Calculated properties

Task: estimate the r2SCAN meta-GGA result for an In atom (neighbours O at 2.02, 2.03, 2.09 and 2.11 Å; nearest metal Zn at 2.97 Å; 2.18 Å from the defect) at an O vacancy (charge +2; the missing O was bonded to 2 In and 1 Zn; nearest metals In at 2.2 Å, Zn at 2.3 Å, In at 2.4 Å, Ga at 3.2 Å and In at 3.5 Å) in amorphous InGaZnO4 with a low mass density of 4.75 g cm⁻³ (remark: such values missed their lab check, which had only other elements; a learned potential made the glass; includes a lasting rearrangement of the glass).
Answer: ¹¹⁵In NQCC (C_Q) 326 MHz and quadrupolar asymmetry parameter η_Q 0.52